gaseous PtOBr2, name: dibromooxoplatinum by ωB97M-V//ωB97X-D3(BJ) (remark: the singlet is spin-contaminated, so the true gap may differ much; a ground state's spin is unsure) -> singlet–triplet electronic energy gap (ES − ET) 0.09 eV
the reaction MoCp2* + H* → Mo(Cp)* + CpH* on Si-terminated Mo3Si(110) by RPBE//rev-vdW-DF2 (remark: the saddle is only one stage's, and another may be higher; DFT didn't follow the whole path) -> activation barrier from reactants adsorbed at infinite separation 0.34 eV
silicon–osmium neutral-atom pair in isolation, lowest electronic state found, relative to the separate atoms by scalar-relativistic Hartree-Fock (remark: not checked against measurements) -> interaction energy ΔE_int at 0.25 Å 9918.8 eV, interaction energy ΔE_int at 0.3 Å 6329.2 eV, interaction energy ΔE_int at 0.35 Å 4245.8 eV, interaction energy ΔE_int at 0.4 Å 2957.4 eV, interaction energy ΔE_int at 0.45 Å 2101.2 eV, interaction energy ΔE_int at 0.5 Å 1515.2 eV
clean molybdenum (110) surface, MoCl5 adsorbed on a full inhibitor layer of 1-hexyne (bound by BuCCH → C6H9* + ½ H2; 5.9 per nm²), less one molecule per cell,, 1.54 nm² cell by r²SCAN+rVV10 (remark: not checked against measurements; it binds more strongly between the inhibitors; the adsorbed precursor is ionized, so this holds only at about one per cell) -> adsorption energy for molecular (undissociated) adsorption, negative if favourable -1.40 eV
Si(001)-(2×1):H surface, apart from the reacting sites, reaction Si2H6(g) → SiH3* + SiH3* (dissociative adsorption; SiH3 goes to the Si atom and SiH3 to the Sn atom) at the two atoms of one dimer (bare Si and bare Sn), 2.36 nm² cell by transition-state theory on RPBE//r²SCAN+rVV10 (remark: r2SCAN+rVV10 missed its lab check on barriers; one fragment hasn't reached its own site) -> base-10 logarithm of the per-site rate (s⁻¹, per free site) of barrier crossing from the gas at 1 Torr and 400 °C -4.9, base-10 logarithm of the per-site rate (s⁻¹, per free site) of barrier crossing from the gas at 1 Torr and 600 °C -3.4, base-10 logarithm of the per-site rate (s⁻¹, per free site) of barrier crossing from the gas at 1 Torr and 800 °C -2.4, base-10 logarithm of the per-site rate (s⁻¹, per free site) of barrier crossing from the gas at 1 Torr and 1000 °C -1.7
amorphous Al₂O₃ with 7.2×10¹⁴ OH/cm², reaction O-H* + BuCN → O-(BuCN·H)* (BuCN = pentanenitrile), 1.11 nm² cell, gas at 10 Pa by transition-state theory on HSE06-D3(BJ)//r²SCAN+rVV10 (remark: r2SCAN+rVV10 missed its lab check on sticking probabilities; a higher saddle may lie on the way; one patch of a glass that a learned potential made; the product can fall back, so it assumes a further step that takes 1 s; the slab has a lower form) -> log10 of the net rate per site in s⁻¹ at 150 °C, ignoring competing reactions -6.3, log10 of the net rate per site in s⁻¹ at 250 °C, ignoring competing reactions -7.8, log10 of the net rate per site in s⁻¹ at 350 °C, ignoring competing reactions -8.9, log10 of the net rate per site in s⁻¹ at 450 °C, ignoring competing reactions -9.7
[Zn(C₄H₄O₄)(H₂O)₅] dissolved in water, octahedral, singlet, ligand bound by 1 carboxyl O; ligand, in any protonation state: succinate by B3LYP-D4/C-PCM with no outer waters -> O–H bond length for the most positively charged H 0.971 Å, ZPE correction 543.2 kJ mol⁻¹, coordination number of the Zn center 6
zinc-blende GeSi (F-43m), Sb on Si's site, ordered model, charge +1, no free-carrier scattering, 1e20 defects/cm³, 300 K, relaxation-time approximation by HSE06 (partly with r²SCAN force constants) + T-matrix and Boltzmann transport (remark: the same calculation in r2SCAN missed its lab check on dopants that give free carriers; the real, disordered material conducts heat much less well) -> frequency at which the cumulative κL reaches 50% of its total 1.6 THz, MFP at the 50% point of the phonon thermal conductivity accumulation function 590 nm
AlMe3 adsorbed on hydroxylated hexagonal La2O3(0001), with 10.0 OH per nm², coverage 0.83 per nm², intact by ωB97M-V//r²SCAN+rVV10 (remark: not checked against measurements; one of several forms of this termination; counts from the monomer, though the vapour can be largely dimers; the surface is metastable, as it has a lower form; a bond of the surface opens) -> adsorption energy, negative when adsorption is favourable -2.38 eV
aqueous oxidation of the Si-Si bond of Si(OSiH3)(SiH3)2-SiH3 (a cluster model of silicon under its native oxide) by H2O2, 3 further explicit waters, etchant at 1 mol/L, multistep oxidation by LC-ωPBE-D3(BJ)/SMD//B3LYP-D4 (remark: this method missed its lab check) -> Gibbs free energy of the reactant complex relative to the separated reactants at 25 °C 29.9 kJ mol⁻¹, ΔG(separated reactants → intermediate adduct) at 25 °C 87.8 kJ mol⁻¹, free energy of the second transition state (Si–O bond forming, Si–Si and O–O bonds breaking, hydrogen transfer) with respect to the isolated reactants at 25 °C 128.0 kJ mol⁻¹, ΔGPC relative to isolated reactants (T = 25 °C) -479.3 kJ mol⁻¹
vacuum-separated ZrO₂ (110) slab containing 8 cation layers and constructed from the monoclinic structure (space group P21/c), at +1.5% biaxial strain, bare by HSE06 on r²SCAN+rVV10 geometries (remark: not checked against measurements; the k-mesh can miss a band edge) -> IP (average of both sides) 6.79 eV, electron affinity referenced to the mean vacuum level of the two surfaces 1.59 eV, calculated band gap (counting any surface states) 5.2 eV
In(NMe2)3 adsorbed on hydroxylated β-Ga2O3(010), with 5.8 terminal OH and 5.8 bridging OH per nm², coverage 0.73 per nm², intact by r²SCAN+rVV10 (remark: at best metastable, as a reacted form is lower in r2SCAN+rVV10; a bond of the surface opens) -> closest bonding distance of adsorbate In to surface O 2.17 Å, closest bonding distance of adsorbate N to surface Ga 2.05 Å, maximum adsorption-induced In–N bond length change 0.261 Å, maximum adsorption-induced C–N bond length change 0.046 Å, maximum adsorption-induced C–H bond length change -0.011 Å
θ-CuAl₂ symmetric tilt grain boundary (101)[010] with substitutional Ti on Al sites, 4.34 solute atoms per nm² by LAK + Landauer transport (remark: the same calculation in r2SCAN missed its lab check on pure metals' clean boundaries; a lower structure of the clean boundary exists; may not be converged) -> excess specific resistance relative to the clean boundary 0.674 fΩ m², resistance-area product 1.35 fΩ m², R̄ 56.4 %, Landauer G/A 0.4177 ×10¹⁵ S/m²
hydrogenated amorphous silicon carbide (SiC:H) with 42% H (modelled as Si40C44H60), reaction Si-H + H2 → Si-H + H2 of one molecule with one Si-H bond, at one 1.49 Å bond picked for a low transition state, with the attacked Si bonded to 1 H and 3 C, and the leaving H to 1 Si by PBE0-D3(BJ) on r²SCAN+rVV10 geometries (remark: the glass is a bond-switching model) -> calculated Eg(Γ) before the molecule arrives 4.47 eV, calculated HOMO–LUMO gap of the reactant-complex cell at Γ 4.47 eV, calculated supercell bandgap at the Γ point in the transition state 4.47 eV, calculated zone-centre energy gap of the cell at the product geometry 4.47 eV
the aqueous equilibrium [CrF2(H2O)4]⁺ ⇌ [CrF2(OH)(H2O)3] + H⁺ by r²SCAN-D4/SMD//B3LYP-D4 with 12 explicit outer waters (remark: the same calculation in ωB97M-V/SMD missed its lab check; the method's mean absolute error on like measurements is 2.6 log units) -> acid dissociation exponent at 25 °C 1.4
interstitial H near the interface of Al2O3 on Al0.25Ga0.75N(0001), 1.4 Å into the amorphous Al2O3 from interface 1, the Ga face, (0001), of Al0.25Ga0.75N against Al2O3, bonded to 1 H at charge +1, bonded to 1 Al + 1 Ga at charge -1 by r2SCAN (remark: one site in one model; the defect moves or rebonds away from this site; its depth differs with its charge; the same calculation in HSE06 missed its lab check) -> spacing of the (q/q−1) and (q+1/q) charge transition levels, U_eff = ε(q/q−1) − ε(q+1/q), at q = 0 -0.46 eV